First-principles data

Mg7InSn2 (space group I4/mmm); DFT (r2SCAN); density of states within about 0.4 eV of the Fermi level: 0.223 states/eV per atom
HfFe5 (space group F-43m), neutral C interstitial (C_i), periodic cell with 24 atoms; DFT (r2SCAN); density of states within about 0.4 eV of the Fermi level: 0.473 states/eV per atom; spin polarisation near the Fermi level: -21.50 %; net spin moment of the cell: 47.09 μB; largest spin moment on one atom: 3.110 μB
TaCo2 (space group Fd-3m), Cr substituting for Co, 1 in 16; hybrid DFT (HSE06); density of states within about 0.4 eV of the Fermi level: 0.543 states/eV per atom; spin polarisation near the Fermi level: 31.90 %
Ga5Al7 (space group C2/m), neutral Al vacancy defect (VAl) (next to 6 Al and 6 Ga), periodic cell with 36 atoms; HSE12s; density of states within about 0.4 eV of the Fermi level: 0.335 states/eV per atom
SnPtS2Te2 (space group Imm2), Bi substituting for Te (next to 2 Pt and 1 Sn), 1 in 8; DFT (PBEsol); density of states within about 0.4 eV of the Fermi level: 0.305 states/eV per atom
Ag5Al7 (space group P2/m), neutral Ag-on-Al antisite (next to 2 Ag and 10 Al), 24-atom cell; DFT (LDA); density of states within about 0.4 eV of the Fermi level: 0.325 states/eV per atom
Sr2Pt3Sn (space group R-3m), neutral H interstitial (H_i), periodic cell with 24 atoms; DFT (r2SCAN); density of states within about 0.4 eV of the Fermi level: 0.405 states/eV per atom
Ta2NbWSe8 (space group Pmm2), P-for-Se substitution (PSe) (next to 1 Ta and 2 W), 1/16 substitution; r2SCAN-L; density of states within about 0.4 eV of the Fermi level: 0.544 states/eV per atom
CuInSn2 (space group P4/mmm); DFT (LDA); density of states within about 0.4 eV of the Fermi level: 0.424 states/eV per atom
GaAl5 (space group P-3m1), Pb-for-Ga substitution (PbGa), 1/4 substitution; PBEsol+D3(BJ); density of states within about 0.4 eV of the Fermi level: 0.421 states/eV per atom
Ti4GaC2S (space group P-6m2), neutral Ti vacancy defect (VTi) (site 1 of 2), periodic cell with 32 atoms; DFT (PBEsol); density of states within about 0.4 eV of the Fermi level: 0.375 states/eV per atom
delta-Pd2Al3 (space group P-3m1), Ta-for-Al substitution (TaAl) (6-fold site), 1/27 substitution; MS-PBEl; density of states within about 0.4 eV of the Fermi level: 0.255 states/eV per atom
MoSi2-type Ti2Pd (space group I4/mmm), Y substituting for Pd, 1 in 9; r2SCAN+SOC; density of states within about 0.4 eV of the Fermi level: 0.886 states/eV per atom
SrAg2BiF8 (space group P-1), neutral F vacancy defect (VF) (next to 1 Ag), periodic cell with 36 atoms; r2SCAN+SOC; density of states within about 0.4 eV of the Fermi level: 0.501 states/eV per atom
CrRh8 (space group I4/mmm); DFT (r2SCAN); density of states within about 0.4 eV of the Fermi level: 1.038 states/eV per atom
Pd2AgCu5 (space group I4/mmm), Ga-for-Cu substitution (GaCu) (next to 2 Ag, 6 Cu and 4 Pd), 1/20 substitution; r2SCAN+rVV10+SOC; density of states within about 0.4 eV of the Fermi level: 0.294 states/eV per atom
Rb2Sc2Bi2Se (space group I4/mmm), neutral Sc-on-Bi antisite (ScBi), periodic cell with 35 atoms; hybrid DFT (HSE06) (remark: doubtful: the average over energy may be far from the value at the Fermi level itself, and can even change the other way); density of states within about 0.4 eV of the Fermi level: 0.173 states/eV per atom
Sc2Zn3In3 (space group Pmmm); r2SCAN+SOC; density of states within about 0.4 eV of the Fermi level: 0.449 states/eV per atom
ScNi4Cu (space group F-43m), neutral Ni vacancy, 24-atom cell; DFT (r2SCAN) (remark: doubtful: the cells may be in different spin or electronic states, so their differences needn't come from the stated change); density of states within about 0.4 eV of the Fermi level: 0.810 states/eV per atom
Y5Ni2Sn (space group Fmmm), neutral Sn vacancy defect (VSn), periodic cell with 32 atoms; DFT (LDA); density of states within about 0.4 eV of the Fermi level: 1.084 states/eV per atom
RhAu2Bi4 (space group C2/m); BEEF-vdW; density of states within about 0.4 eV of the Fermi level: 0.479 states/eV per atom
Y3Cu2Al (space group P4/mmm), neutral Cu-on-Al antisite, 24-atom cell; HISS; density of states within about 0.4 eV of the Fermi level: 0.498 states/eV per atom
C15 TiCr2; WC; density of states within about 0.4 eV of the Fermi level: 0.670 states/eV per atom
Ca4RhPd3 (space group P4/mmm), neutral Pd vacancy defect (VPd) (site 2 of 3), periodic cell with 32 atoms; DFT (PBEsol); density of states within about 0.4 eV of the Fermi level: 0.399 states/eV per atom